Computed values

MgZn3Cd2O6 [Cm] by PBE+D3 -> electron effective mass 0.12 m_0
Sr2HfTiO6 [Fm-3m] by DFT (PBE) -> highest Γ-point phonon frequency of the simulation cell 824.8 cm^-1
AgCuSn [I4/mmm] by r2SCAN meta-GGA -> atomic volume 18.4 A^3/atom
MoSeTe [P-3m1], atomically thin sheet, 2-layer slab by DFT-LDA -> electron effective mass 0.60 m_0
TaWMoP3 [Pm] by DFT-LDA -> lattice parameter a 3.226 Å, unit cell dimension b 3.204 Å, c-axis length 8.558 Å, volumetric mass density 10.58 g/cc, avg. NN distance r_NN 2.452 Å, average nearest-neighbor distance around P (CN = 6) 2.459 Å
CoNi [Pmmn], (001) surface, film thickness 8.5 Å by DFT (PBEsol) -> avg. NN distance r_NN 2.364 Å, distance between the top and bottom atomic planes of the slab 7.597 Å, minimum atomic pair distance r_min 2.333 Å
MgCd2Te3 [P3m1], (11-20) surface, 9.3 Å film by HSE06@PBE -> ionization energy 5.93 eV
ZrTiO4 [P21], (001) surface, film thickness 10.3 Å by DFT (PBE) -> surface energy σ 2.09 J/m²
Ge3H, sheet, with Cl for the outermost H by HSE06 hybrid DFT -> calculated minimum direct band gap 0.995 eV
InAlPAs [P3m1] by HSE06@PBE -> calculated minimum direct band gap 1.301 eV
RuCoNiAl [F-43m], (110) surface, film thickness 8.1 Å by PET-OMat-S (machine-learned potential) -> surface energy σ 2.01 J/m²
In2GaAlAs4 [P-42m], neutral Va_In defect, relative to the pure elements, supercell of 32 atoms by PET-OMat-S (machine-learned potential) -> formation energy E_f 2.98 eV
HfSnS2Se2, sheet by DFT (PBEsol) -> workfunction 6.12 eV
Al2GeSiO7 [Cm], (010) surface, film thickness 7.8 Å by SCAN -> ionization energy 7.70 eV
TlSe [I4/mcm], (101) surface, film thickness 5.2 Å by DFT (PBE) -> EA 3.81 eV
In3Al2As4Sb [Cm] by PBE+D3(BJ) -> calculated energy separation between the highest filled and lowest empty states 0.000 eV